Calculated properties

When 4H-carborundum is calculated with G0W0@r2SCAN, the N_v*K* (holes, G_0W_0) is 2.0, the G₀W₀ quasiparticle hole mass in the direction of smallest mass is 1.24 m₀, the G0W0 hole effective mass along the heaviest direction is 1.25 m₀, the assured hole complexity factor (G0W0) is 2.0 and the assured G0W0 hole DOS effective mass is 2.00 m₀.
When Ra2ZrTiO6 (Fm-3m, #225) is calculated with G0W0@r2SCAN, the N_v*K* (holes, G_0W_0) is 1.9, the assured hole complexity factor (G0W0) is 1.9 and the assured G0W0 hole DOS effective mass is 1.72 m₀.